Calculated properties

compound; symmetry; case; method; computed VBM–CBM gap [eV]; experiment
Al2SiS; I-42d; -; hybrid DFT (HSE06); 1.77; -
hexagonal close-packed Sr; -; -; vdW-DF-cx; 0.00; Sr (fcc, Fm-3m): band gap = 0 eV (a metal, no gap)
RbNaGe2H6; Pm; -; hybrid DFT (HSE06); 3.00; -
tetragonal CHfMo2N2; I4mm, #107; constrained to the HfNb2CN2 lattice; hybrid DFT (HSE06); 0.00; -
monoclinic CsLiMgO2; C2/m, #12; -; hybrid DFT (HSE06); 5.02; -
monoclinic GeMg2O6Si; C2/m, #12; -; DFT (r2SCAN); 4.57; -
tetragonal NiTa; P4/nmm, #129; -; GW (G₀W₀@PBE); 0.00; -
Na2O; P42/mnm; -; ωB97X; 7.02; -
rhombohedral Bi4Rh4SSe3; R3, #146; -; AM05; 0.26; -
tetragonal Co2FeRh; I-4m2, #119; under 4 GPa; PBEsol+SOC; 0.00; -
monoclinic Ag3Hg2; C2/m, #12; -; vdW-DF-cx; 0.00; -
monoclinic S2SeTeZn4; Cm, #8; uniaxial [100] strain of +1.2%; DD-RSH-CAM; 2.04; -